First-principles data

HgSbS2Br in C2/m by HSE06+D3 => V/N 24.1 Å³ per atom
Sr2Mg2Au in Immm by PBEsol => V/N 29.8 Å³ per atom
SrCdO2 in R-3m by HSE06 => V/N 14.8 Å³ per atom
Na2LiGaF6 in R3 by r2SCAN => V/N 11.0 Å³ per atom
MgTiF6 in R-3 by r2SCAN => V/N 13.2 Å³ per atom
Li2VO3 in Fddd by r2SCAN+U => V/N 8.5 Å³ per atom
La2H3 in R-3m by r2SCAN+rVV10 => V/N 17.1 Å³ per atom
ordered GeTe0.5Se0.5 in P63mc by r2SCAN+rVV10 => V/N 26.0 Å³ per atom